At the r²SCAN level, the hcp-Ru Σ7 (0001) twist GB with O at the boundary (interstitial solute, N/A = 0.75 nm⁻²) (remark: the solute changed the boundary's structure) shows a shortest O-Ru contact of 2.08 angstrom, a Bader charge on the oxygen solute of -1.03 e and a solute-induced expansion normal to the boundary (relative to the clean boundary) of 0.05 angstrom.